Calculated properties

Within HSE06, Al_Zn-Ag_Zn in wurtzite zinc monoxide (P63mc, no. 186) (charge +1, spin 1/2, about C1 symmetry, nucleus: Al with 4 O at 1.75 to 1.79 Å, part of the defect, 3.46 Å from the atom with the most spin) is found to have a quadrupole coupling eQVzz/h of ²⁷Al of -3.15 MHz, a field-gradient asymmetry η of 0.50 and a net spin on the atom (in its Voronoi cell) of 0.000 electrons.
The band of the skeletal bend at C bonded to O and Ru (mixed with the skeletal bend at Ru bonded to C and 9 Ru; 2 modes per cell) at the reacting site after the step CoCp(CO)2 → Co(C5H5)(CO)* + CO* on bare Ru(0001) surface (lateral cell size 1.0 nm²) was studied in r²SCAN+rVV10 (remark: not checked against measurements; the product may have lower forms), where its infrared intensity (per cell, field normal to the surface) equals 0.0 km/mol.